Simulation summary

With r2SCAN meta-GGA, we obtain for Cs<sub>2</sub>Be<sub>2</sub>S<sub>3</sub>O<sub>12</sub> (Imm2) a D<sub>calc</sub> of 2.90 g/cm^3, a signed distance to the hull of all other phases (positive above) of 74 meV atom⁻¹ and a cohesive energy per atom of 4.66 eV atom⁻¹.

With r2SCAN meta-GGA, we obtain for alpha-AlBaF<sub>5</sub> a net spin moment of 0.00 μB/atom.

With r2SCAN+rVV10, we obtain for BiAc<sub>3</sub>Se<sub>3</sub> (R3c) a net spin moment of 0.00 μB/atom.

Calculations on Fe<sub>2</sub>SrBaO<sub>5</sub> (C2) with r2SCAN+rVV10 yield a formation energy of -2.35 eV atom⁻¹.